hexagonal Zr3Mo3Ge2Si (P-62m) was studied in DFT-PBEsol (remark: without LO-TO splitting), where its top optical phonon equals 410 cm-1.

Ga5AlN4As2 (Cm) was studied in DFT (LDA), where its energy of formation equals -0.6 eV/atom.

Within DFT-HSE06, Tl2GeSe3 (P-1) (+1.5% biaxial strain in the (001) plane, other dimensions held) is found to have a theoretical smallest direct gap of 2.083 eV and a hole mass (harmonic mean over directions) of 0.678 m_e. Measurements on unstrained Tl2GeSe3 (triclinic, P-1) find a band gap of 1.7 eV.

tetragonal NbPSe (P4/nmm) (in the UPSe lattice) was studied in PBEsol+SOC, where its density of states within about 0.2 eV of the Fermi level equals 0.699 states/eV per atom.